compound; symmetry; functional; result
hexagonal Y₃Pt₂CuIn₃; #189; r²SCAN; "n(In 5s) per atom summed over filled states 1.2; centre of gravity of the occupied In 5s states with respect to the Fermi energy -5.88 eV; n(In 5p) per atom summed over filled states 2.4; centre of gravity of the occupied In 5p states with respect to the Fermi energy -2.61 eV"
K4Ba2SnP4; Cc; HSE06; computed energy band gap 1.49 eV
hexagonal Y₂RuGa₃; #194; r²SCAN; bulk modulus B 107 GPa
C3H5CdNO2S; P212121; r2SCAN+rVV10; "EFG V_zz (N) -6.83 ×10²¹ V/m²; EFG asymmetry parameter η at the N site 0.35; absolute value of eQV_zz/h at the nitrogen nucleus 3.38 MHz; highest-frequency N NQR line 2.83 MHz; EFG V_zz (Cd) -7.00 ×10²¹ V/m²; EFG asymmetry parameter η at the Cd site 0.97"